Q: What does WC give for hexagonal CsZnP in P63/mmc?
A: The calculated smallest direct gap is 0.765 eV.

Task: estimate the DFT-PBEsol result for NaHSe in Cc.
Answer: highest zone-centre vibration of the computed cell 2285 cm⁻¹

Q: What does MACE-MPA-0 (machine-learned potential) give for BaCdLa2O5 in Immm?
A: The volume is 17 Å³ per atom.

Q: What does hybrid DFT (HSE06) give for cubic Co4FeNi3 in Im-3m (remark: doubtful: the cell is unstable against strain in DFT)?
A: The bulk modulus is 154 GPa.

Task: estimate the DFT (r2SCAN) result for CuAlSiO4 in Imma.
Answer: calculated smallest direct gap 0.690 eV

Q: What does r2SCAN+D3(BJ) give for hexagonal LiGeN in P63mc?
A: The calculated band gap is 1.9 eV.

Task: estimate the hybrid DFT (HSE06) result for NaTlAg2Te2 in P-3m1.
Answer: calculated band gap 1.1 eV

Task: estimate the AM05 result for tetragonal MgAg2SnSe4 in I-42m (remark: doubtful: the gap is so narrow that the bands may be crossed or inverted).
Answer: calculated band gap 0.0 eV

Q: What does PET-OMAD-S (machine-learned potential) give for tetragonal MgBeGe2P4 in I-4?
A: The volume is 20 Å³ per atom.

Task: estimate the DFT-PBEsol result for monoclinic Zr3TiAu4Al4 in C2/m.
Answer: net magnetic moment 0.0 μB per atom

Task: estimate the DFT (LDA) result for monoclinic Cd2PbHgSTe3 in Pm (remark: doubtful: it includes the strain energy of another functional's geometry).
Answer: energy of mixing from Cd3HgSTe3 and Pb3HgSTe3 in the Pm structure 26.36 meV/atom

Q: What does HISS give for BaTiN2 in P4/nmm?
A: The volume is 16 Å³ per atom.